Calculated properties

HSE06 run on trigonal CdCa2BaSi2O8 [#164] finished: computed bandgap = 5.69 eV
r²SCAN run on monoclinic Zn2Mg2Se3Te [#5] finished: computed minimum direct band gap = 2.368 eV
r²SCAN run on hexagonal AuBaP [#187], [0001] axis strained uniaxially by +1.5% finished: density of states within about 0.2 eV of the Fermi energy = 0.114 states/eV per atom, energy difference ΔE with respect to the unstrained lattice = 1.314 meV atom⁻¹, applied uniaxial stress (σ > 0 for tension) = 1.219 GPa
LDA run on monoclinic POF [#4], [001] axis strained uniaxially by +2.4% finished: me* = 1.32 m_0